Computed values

| Compound | Symmetry | System | Theory | Result |
|---|---|---|---|---|
| Fe | - | (0001) film, about 8 Å thick | r²SCAN | electronic density of states near the Fermi level (within about 0.2 eV) 1.069 states/eV per atom; spin polarization around the Fermi energy -75.05 %; highest spin moment of any atom 2.801 μ_B |
| Sc5Sb4S | I4/mmm | (100) surface, 6.0 Å film | GGA-PBEsol | electronic density of states near the Fermi level (within about 0.2 eV) 0.699 states/eV per atom |
| MoTi2Mg | - | (110)-cut slab, about 9 Å thick (on the ordered crystal's own axes), with Ag for the outermost Mg | r²SCAN | electronic density of states near the Fermi level (within about 0.2 eV) 1.045 states/eV per atom |
| MnPdSrGe2 | I-4m2 | (1 0 0) surface, 8.5 Å film | r²SCAN | electronic density of states near the Fermi level (within about 0.2 eV) 0.391 states/eV per atom; spin polarization around the Fermi energy 31.29 %; highest spin moment of any atom 3.808 μ_B |